First-principles data

wurtzite Al0.67Sc0.33N(0001) thin-film capacitor with its top and bottom Mo(110) electrodes shorted together, 8 cation planes thick, ordered alloy with zigzag chains of the rarer cation, bcc Mo strained to fit the film, single domain, with 1/3 F added for each outermost cation at its top interface, polarized away from the top interface
functional: r²SCAN+rVV10
remark: not checked against measurements
average out-of-plane polar cation–anion displacement in the bulk: 0.50 Å